Formula	System	Functional	Excess-electron MO fraction outside the free atoms' occupied AO shells (optimized anion) [%]
gaseous SbO2(OH)	name: hydroxodioxoantimony	ωB97M-V//ωB97X-D3(BJ)	5